Calculated properties

crystal, case, functional, remark, bond distance R(O–C) [Å], bond length between adsorbate O and surface Si [Å], z coordinate relative to the highest non-hydrogen atom of the slab without adsorbate [Å]
amorphous SiO2 with a surface Si-CH3 density of 4.1 nm⁻², "O atom (in C3H6O2; bonded to C, and to Si of the surface) of reacted EtCOOH (turned into C4H9O2 (with CH3 from the slab, on Si)), coverage 0.69 × 10¹⁴ cm⁻²", r2SCAN+rVV10, "one small patch, and a learned potential made the glass; other products may be lower", 1.44, 1.62, -0.5